Calculated properties

Compound	System	Method	Remark	Bader charge on Ar [e]	Maximum atomic displacement of the glass [Å]	Glass strain energy [eV]
Ta2O5 (amorphous)	one Ar atom, at rest in the deepest energy well of a single cell, centered 3.22 Å from the closest atom of the undisturbed matrix, with a closest contact of 3.23 Å between Ar and O	r2SCAN+rVV10	a learned potential made the glass	0.00	0.03	0.00
amorphous ZrO2	one Ar atom, at one cell's lowest site, centred 2.11 Å from the nearest atom of the undisturbed glass, closest contact Ar to O 2.64 Å, at rest	r2SCAN+rVV10	a learned potential made the glass; bonds of the glass change	-0.04	0.63	0.53
amorphous AlN	one Ar atom, at one cell's lowest site, centred 2.19 Å from the nearest atom of the undisturbed glass, closest contact Ar to N 2.46 Å, at rest	r2SCAN+rVV10	a learned potential made the glass	-0.15	0.28	0.58
a-SiCN:H with 39 at.% H (modeled as Si36N22C28H54)	one Ar atom, at rest in the deepest energy well of a single cell, centered 2.86 Å from the closest atom of the undisturbed matrix, with a closest contact of 2.88 Å between Ar and H	r2SCAN+rVV10	the glass is a bond-switching model	-0.01	0.16	0.00